DFT results

triclinic Al3Ga2InAs6 (P1, triclinic)
functional: DFT (PBEsol)
average electron effective mass: 0.06 m_e

3R-WS2 (R3m), sheet, 3 layers
functional: PBE+D3(BJ)
average electron effective mass: 0.63 m_e